DFT results

dimer-reconstructed Si(100)-(2×1) surface with each dimer atom capped by one H, etch step (*Si)2(*SiH)SiF + HF(g) + NH3(g) → (*Si)(*SiH)SiF2 + *SiH + NH3(g) (HF breaking the Si-Si back bond, with NH3 as the proton's relay), 1.18 nm^2 surface supercell by transition-state theory on HSE06-D3(BJ)//r²SCAN+rVV10 (remark: r2SCAN+rVV10 missed its lab check on barriers) => log10 k (k in s⁻¹) at 25 °C, starting from the adsorbed state -2.4, log10 k (k in s⁻¹) at 250 °C, starting from the adsorbed state 4.0, log10 k (k in s⁻¹) at 600 °C, starting from the adsorbed state 7.4